thermal ALD, film: Mo3Si, starting surface: Mo3Si(110), Si-terminated, pulse sequence: MoCl5, SiH3CH3, doses: 10 Pa for 2 s then 100 Pa for 10 s, with 5 s purges; a mean-field microkinetic model on optB88-vdW//rev-vdW-DF2 (worse than guessing on published processes) (remark: this model missed its lab check; saturation is unsure, as dense layers rebuild the surface; no growth of Mo3Si, with solid C favoured; that may be false, as this functional puts deposition too far uphill); net Si GPC at 200 °C: 0.018 atoms/nm²
thermal ALD of ZrSi2 on Si-terminated ZrSi2(021) (axes c < a < b) from Zr(N(CH3)2)3Cp, then SiH4, then H2, doses: 10 Pa for 2 s then 100 Pa for 10 s then 100 Pa for 10 s, with 5 s purges; a mean-field microkinetic model on RPBE//rev-vdW-DF2 (worse than guessing on published processes) (remark: this model missed its lab check; the model has no sink for the precursor's carbon, so any that stays limits growth; no growth of ZrSi2; that may be false, as this functional puts deposition too far uphill; not yet steady); net Si GPC at 400 °C: 0.025 atoms/nm²; net Zr GPC at 400 °C: 0.00 atoms/nm²
thermal AB-cycle ALD of Ti5Si3 (A = Ti(C6H6)2, B = SiH3CH3) on Si/Ti-terminated Ti5Si3(0001), doses: 10 Pa for 2 s then 100 Pa for 10 s, with 5 s purges; a mean-field microkinetic model on optB88-vdW//rev-vdW-DF2 (worse than guessing on published processes) (remark: this model missed its lab check; growth from the precursor alone may be false; the model has no sink for the precursor's carbon, so any that stays limits growth; no growth of Ti5Si3, with solid SiC favoured; that may be false, as this functional puts deposition too far uphill); net Si GPC at 300 °C: 0.00 atoms/nm²; net Ti GPC at 300 °C: 0.00 atoms/nm²; net Si GPC at 400 °C: 0.00 atoms/nm²; net Ti GPC at 400 °C: 0.00 atoms/nm²
thermal Ti(CH3)Cl3/SiH4/H2 ALD of TiSi2 on C54-TiSi2(131) with Si/Ti termination (a < b < c setting), doses: 10 Pa for 2 s then 100 Pa for 10 s then 100 Pa for 10 s, with 5 s purges; a mean-field microkinetic model on rev-vdW-DF2 (worse than guessing on published processes) (remark: this model missed its lab check; growth from the precursor alone may be false; the model has no sink for the precursor's carbon, so any that stays limits growth; some by-products' volatility is assumed; saturation is unsure, as dense layers rebuild the surface; by-products leave only because the model's crowding weakens their binding; self-limited growth); net Si GPC at 300 °C: 2.2 atoms/nm²; net Ti GPC at 300 °C: 1.1 atoms/nm²; net Si GPC at 400 °C: 2.3 atoms/nm²; net Ti GPC at 400 °C: 1.1 atoms/nm²